Simulation summary

1. NiGaGe (01-12) (#166): RPBE DFT-RPBE CO adsorption energy -0.75 eV
2. Sc8Ag4Ga3Sn (110) (#221): DFT (r2SCAN) specific surface energy 1.26 J/m²